Simulation summary

Q: What does PBEsol on HSE06 geometries give for a B interstitial in zinc blende Si₀.₅Ge₀.₅ (an ordered alloy, charge 0, spin 1/2, about Cs symmetry, nucleus: Ge with 4 Si at 2.41 to 2.47 Å, 3.47 Å from the atom with the most spin) (remark: this charge is never the stable one; the isotropic part lacks core polarization)?
A: The isotropic ⁷³Ge hyperfine coupling a is -20.1 MHz and the axial ⁷³Ge hyperfine coupling b (A∥ = a + 2b) is 0.26 MHz.